Q: What does PBEsol give for Hf3VO8 (hafnium vanadium oxide) in C2/m?
A: The density of states within about 0.4 eV of the Fermi energy is 0.299 states/eV per atom, the spin polarization near the Fermi level is 98.45 % and the largest atomic spin magnetic moment is 0.864 μB.

Task: estimate the TM result for a neutral Cu-on-Ru antisite defect (Cu_Ru) in RuCuO4 (ruthenium copper oxide) in Pnc2 (24-atom simulation cell).
Answer: density of states within about 0.4 eV of the Fermi energy 0.625 states/eV per atom

Task: estimate the PBEsol result for a neutral Ca monovacancy (V_Ca) in Ca2Pd4Ga3Sb (calcium palladium gallium antimonide) in P-4m2 (30-atom simulation cell).
Answer: density of states within about 0.4 eV of the Fermi energy 0.459 states/eV per atom

Q: What does BEEF-vdW give for a substitutional Ge impurity at the Ni site (Ge_Ni) (site 4 of 4) in intermetallic MnFe8Co3Ni4 in P4mm (Ge doping level: 25%) (remark: doubtful)?
A: The density of states within about 0.4 eV of the Fermi energy is 0.977 states/eV per atom, the spin polarization near the Fermi level is -26.17 %, the cell spin magnetic moment is 22.61 μB and the largest atomic spin magnetic moment is 2.637 μB.

Q: What does PBEsol give for neutral H in an interstitial position (H_i) in K2NbRuO6 (potassium niobium ruthenium oxide) in Fm-3m (40-atom simulation cell)?
A: The density of states within about 0.4 eV of the Fermi energy is 0.463 states/eV per atom.

Task: estimate the r2SCAN+SOC result for intermetallic CaLaRh2 in P4/mmm.
Answer: density of states within about 0.4 eV of the Fermi energy 0.412 states/eV per atom

Task: estimate the r2SCAN result for Pd3C (palladium carbide) in P6322.
Answer: density of states within about 0.4 eV of the Fermi energy 0.408 states/eV per atom, Voigt–Reuss–Hill shear modulus 58.38 GPa, VRH-averaged elastic modulus E 159.1 GPa, elastic constant C11 262.6 GPa, elastic constant C12 163.4 GPa and elastic constant C13 155.1 GPa

Task: estimate the r2SCAN result for In substituting for Ag in Ta8Ag in I4/mmm (1 in 5).
Answer: density of states within about 0.4 eV of the Fermi energy 0.865 states/eV per atom

Task: estimate the HSEsol result for a neutral Sr monovacancy (V_Sr) (14-fold site) in Sr5InGe2 (strontium indium germanide) in Fmmm (32-atom simulation cell).
Answer: density of states within about 0.4 eV of the Fermi energy 0.698 states/eV per atom

Q: What does LDA give for intermetallic Mn5Al8 in R3m?
A: The density of states within about 0.4 eV of the Fermi energy is 0.730 states/eV per atom.

Task: estimate the PBEsol result for ordered Y4Ge2.5Sn0.5 in I-4.
Answer: density of states within about 0.4 eV of the Fermi energy 0.439 states/eV per atom, Voigt–Reuss–Hill shear modulus 43.77 GPa, VRH-averaged elastic modulus E 109.0 GPa, elastic constant C11 150.3 GPa, elastic constant C12 29.78 GPa and elastic constant C13 31.02 GPa

Task: estimate the HSE06 result for a substitutional Sb impurity at the Bi site (Sb_Bi) (9-fold site) in Sr5Bi3O (strontium bismuth oxide) in Fmmm (site fraction 1/12).
Answer: density of states within about 0.4 eV of the Fermi energy 0.105 states/eV per atom

Q: What does PBEsol give for SrRhF6 (strontium rhodium fluoride) in R-3m?
A: The density of states within about 0.4 eV of the Fermi energy is 0.626 states/eV per atom, the spin polarization near the Fermi level is -57.43 % and the largest atomic spin magnetic moment is 0.572 μB.

Q: What does PBEsol give for intermetallic Sr8Cu7Pd in Pmm2 (middle dopant pair)?
A: The density of states within about 0.4 eV of the Fermi energy is 0.597 states/eV per atom.

Task: estimate the r2SCAN+SOC result for a substitutional W impurity at the Ti site (W_Ti) in Ti4Cu3O12 (titanium copper oxide) in Im-3 (site fraction 1/8).
Answer: density of states within about 0.4 eV of the Fermi energy 0.344 states/eV per atom

Q: What does LDA give for a substitutional Hf impurity at the Cr site (Hf_Cr) in C11b Cr2Al (site fraction 1/18)?
A: The density of states within about 0.4 eV of the Fermi energy is 0.810 states/eV per atom.

Task: estimate the HSEsol result for a neutral In-on-Ca antisite defect (In_Ca) in intermetallic Ca3CoIn3Sn2 in P-62m (27-atom simulation cell).
Answer: density of states within about 0.4 eV of the Fermi energy 0.215 states/eV per atom

Q: What does HSE06 give for a neutral K interstitial in KBaTa2O6 in Fm-3m (30-atom cell)?
A: The density of states within about 0.4 eV of the Fermi energy is 0.162 states/eV per atom.

Q: What does r2SCAN+SOC give for Cd substituting for Ag (site 3 of 3) in Ag3Cu in P4/nmm (1 in 24)?
A: The density of states within about 0.4 eV of the Fermi energy is 0.283 states/eV per atom.

Task: estimate the r2SCAN result for the (100) surface of PtIn5 in P21/m (12.5 Å film).
Answer: density of states within about 0.4 eV of the Fermi energy 0.392 states/eV per atom

Task: estimate the r2SCAN result for a substitutional In impurity at the Pd site (In_Pd) in intermetallic NbPd2 in Immm (site fraction 1/18).
Answer: density of states within about 0.4 eV of the Fermi energy 0.572 states/eV per atom

Task: estimate the optPBE-vdW result for intermetallic Hf2MoGa5 in I4/mmm.
Answer: density of states within about 0.4 eV of the Fermi energy 0.500 states/eV per atom

Task: estimate the GFN1-xTB (tight binding) result for B substituting for C (next to 3 Si and 1 W) in WSi5C6 in P2 (1 in 12).
Answer: density of states within about 0.4 eV of the Fermi energy 0.404 states/eV per atom

Task: estimate the LDA result for a neutral Se monovacancy (V_Se) (site 6 of 8) in Ta2Sn3S2Se8 in P3m1 (45-atom simulation cell).
Answer: density of states within about 0.4 eV of the Fermi energy 0.337 states/eV per atom

Q: What does r2SCAN give for Mg4Rh7As6 (magnesium rhodium arsenide) in Im-3m?
A: The density of states within about 0.4 eV of the Fermi energy is 0.333 states/eV per atom.

Task: estimate the HSE06 result for a neutral Pt-on-Nb antisite defect (Pt_Nb) (site 2 of 5) in intermetallic Nb14VPt in P4/mmm (32-atom simulation cell).
Answer: density of states within about 0.4 eV of the Fermi energy 0.760 states/eV per atom

Task: estimate the HSE06 result for a substitutional Mn impurity at the Si site (Mn_Si) (site 2 of 3) in Nb5Si3 (pentaniobium trisilicide) in Fmmm (site fraction 1/12).
Answer: density of states within about 0.4 eV of the Fermi energy 0.291 states/eV per atom, spin polarization near the Fermi level -7.16 %, cell spin magnetic moment 4.316 μB and largest atomic spin magnetic moment 3.826 μB

Task: estimate the PBEsol result for AgCu2 in Cm.
Answer: density of states within about 0.4 eV of the Fermi energy 0.297 states/eV per atom

Task: estimate the PBEsol result for a substitutional Pt impurity at the Fe site (Pt_Fe) in Heusler Co2FeSi (Pt doping level: 12.5%).
Answer: density of states within about 0.4 eV of the Fermi energy 0.880 states/eV per atom, spin polarization near the Fermi level -55.02 %, cell spin magnetic moment 37.72 μB and largest atomic spin magnetic moment 2.833 μB

Q: What does HSE06 give for a substitutional Cu impurity at the Ga site (Cu_Ga) in intermetallic CoGaSn in F-43m (site fraction 1/8)?
A: The density of states within about 0.4 eV of the Fermi energy is 0.472 states/eV per atom.

Task: estimate the MS-PBEl result for a neutral Ge vacancy (site 2 of 3) in Ba2MgAl3Ge4 in P-4m2 (30-atom cell).
Answer: density of states within about 0.4 eV of the Fermi energy 0.259 states/eV per atom

Q: What does SCAN+rVV10 give for InBi (indium monobismuthide) in P-6m2 (remark: doubtful: the cells may differ in a second way, such as a distortion that only some of them made, so their differences needn't come from the stated change)?
A: The density of states within about 0.4 eV of the Fermi energy is 0.517 states/eV per atom.